First-principles data

We ran LDA on orthorhombic ordered TiGe₀.₅Si₁.₅ (C222₁, orthorhombic) and found that its cell volume per atom is 14 Å3/atom.

We ran r2SCAN on tetragonal Mn₂RaAs₂ (I4/mmm, tetragonal) and found that its cell volume per atom is 24 Å3/atom.

We ran r²SCAN+rVV10 on monoclinic ordered Cd₀.₆Zn₀.₄Te₀.₂Se₀.₈ (Cm, monoclinic) and found that its cell volume per atom is 27 Å3/atom.

When hexagonal AlTaB₄ (P6/mmm, hexagonal) is calculated with r2SCAN, the cell volume per atom is 9 Å3/atom.